At the r2SCAN level, an O atom (bonded to 1 In and 2 Ga; 2.42 Å from the defect) at an O vacancy (charge +2; the missing O was bonded to 2 In and 1 Zn; nearest metals Zn at 2.1 Å, In at 2.2 Å, In at 2.4 Å, Ga at 3.1 Å and Ga at 3.4 Å) in non-crystalline InGaZnO₄ (remark: such values missed their lab check; a learned potential made the glass) shows a ¹⁷O quadrupolar coupling constant C_Q of 5.08 MHz and an EFG asymmetry parameter η of 0.68.